Simulation summary

| formula | space group | system | theory | remark | binding energy of interstitial He to the vacancy (positive if they attract, without zero-point energy) [eV] | binding energy of interstitial He to the vacancy (positive if they attract, with zero-point energy from r2SCAN) [eV] |
|---|---|---|---|---|---|---|
| trinickel silicide | Pm-3m | He at a vacancy trap on the Si sublattice, He in 12-fold Ni coordination | PBEsol on rescaled r²SCAN geometries | not checked against measurements | 3.43 | 3.46 |